crystal & system & functional & remark & Sb 3d5/2 binding energy (referenced to the vacuum level of the adsorbate-free surface, calibrated to one measured line) [eV] \\
\hline
hydroxylated α-cristobalite SiO₂(101) (single silanols, 4.9 OH/nm²) & Sb atom (in BrHOSb; bonded to O and Br, and to O of the surface) of the adsorbed product of the step O-SbBr2* + H2O → O-SbBr(OH)* + HBr (earlier: SbBr3 binds at O-H and loses Br as HBr), areal coverage of 0.61 per square nanometer & PBEsol ΔSCF on r²SCAN+rVV10 geometries & its lab check passed, but had no case like this; its calibration, in a metal, may not carry over; the product may have lower forms; less sure, as electrons probably drifted into a level that the hole pulls down & 536.96 \\